{"compound": "trigonal Sc3CNS", "space_group": "P-3m1", "method": "DFT (r2SCAN)", "bulk modulus [GPa]": 148}
{"compound": "orthorhombic Sr3GeP4", "space_group": "Pnma", "method": "r²SCAN+rVV10", "elastic constant (C44) [GPa]": 25.3, "elastic constant (C55) [GPa]": 21.6, "elastic constant (C66) [GPa]": 39.0}